Task: estimate the r2SCAN on HSE06 geometries result for a nearest-neighbor C_N–S_N pair in c-boron nitride (charge +1, spin 1/2, about Cs symmetry, nucleus: N with 4 B at 1.55 to 1.58 Å, 2.56 Å from the atom with the most spin) (remark: in a test radical the isotropic part was over 25% off the all-electron value).
Answer: isotropic ¹⁴N hfcc 9.06 MHz and axial part b of the ¹⁴N hyperfine interaction (A∥ = a_iso + 2b) 4.07 MHz

Task: estimate the r2SCAN on HSE06 geometries result for a nearest-neighbor Ti_Al–Zn_Al pair in w-aluminum nitride (charge -1, spin 1/2, about Cs symmetry, nucleus: N with 2 Al at 1.84 Å, 1 Ti at 1.90 Å and 1 Zn at 2.05 Å, 1.9 Å from the atom with the most spin) (remark: in a test radical the isotropic part was over 25% off the all-electron value).
Answer: isotropic ¹⁴N hfcc -3.90 MHz and axial part b of the ¹⁴N hyperfine interaction (A∥ = a_iso + 2b) -0.45 MHz